Calculations on EtNH2 adsorbed on amorphous HfO2 with 6.7 OH per nm² (coverage 0.84 per nm², intact) with r2SCAN+rVV10 (remark: one small patch, and a learned potential made the glass) yield a shortest N-Hf bond length between adsorbate and surface of 2.44 angstrom and a largest adsorption-induced change in C-N bond length of 0.015 angstrom.